RPBE ΔSCF on r²SCAN+rVV10 geometries gives a surface W atom (bonded to 2 H and 10 W, and to S of the adsorbate; 0.1 Å above the adsorbate-free surface's top heavy atom) beside reacted H2S (split into S (on W) and 2 × H (on W)) on bare W(110) (coverage 0.88 per nm²) (remark: its lab check passed, but had no case like this; other products may be lower) a W 4f7/2 core-electron binding energy (CEBE) from E$_F$ on a scale anchored to one measured line of 31.49 eV and a W 4f7/2 relative binding energy (substrate line set to zero) of 0.09 eV.